Calculated properties

## β-NaFeO2-type magnesium silicon nitride, -1.2% uniaxial strain along [100]
r²SCAN results
maximum distance from N to its first-shell neighbors: 1.753 Å
average strain perpendicular to the loading direction: 0.312 %

## IrN2 (iridium pernitride) (No. 14), +2.4% biaxial strain in the (010) plane
HSE results
maximum distance from N to its first-shell neighbors: 1.424 Å
strain component in the direction normal to (010): -0.635 %

## In2Ga2N3As (No. 25), +2.4% biaxial strain in the (010) plane
r²SCAN results
maximum distance from N to its first-shell neighbors: 2.195 Å
strain component in the direction normal to (010): -1.603 %

## ScAl3N4 (Amm2), at 4 GPa
r²SCAN results
maximum distance from N to its first-shell neighbors: 2.049 Å
ΔV/V_0: -2.018 %